## rock salt PbTe (Fm-3m), (001) face, 9.6 Å thin film
r2SCAN meta-GGA results
electron affinity: 3.58 eV
lab value: PbTe (cubic, Fm-3m): electron affinity = 4.6 eV (298 K)

## rhombohedral Sc3In2GaN6 (R3)
GGA-PBE results
shear modulus (Hill average): 52.16 GPa
Young's modulus (Hill average): 138.5 GPa
highest zone-centre vibration of the computed cell: 599.2 cm⁻¹
energy of mixing from ScInN2 and ScGaN2 in the P3m1 structure: -7.052 meV/atom
Poisson's ratio (Hill average): 0.328
longitudinal speed of sound in a polycrystal: 6.413 km/s